Formula & Symmetry & Method & Result \\
\hline
K2NaCeF8 & I-4m2 & r²SCAN & Ce local moment -0.04 μB; F local moment 0.13 μB \\
rhombohedral Rb$_6$PuO$_6$ & R-3 & r²SCAN & Pu local moment 2.13 μB; O local moment -0.08 μB \\
trigonal RbLiUBr$_6$ & P-31c & r2SCAN+U & U local moment 1.97 μB \\
CoFeCl4 & P-42c & r2SCAN+U+rVV10 & Co local moment -2.58 μB; Fe local moment 3.49 μB \\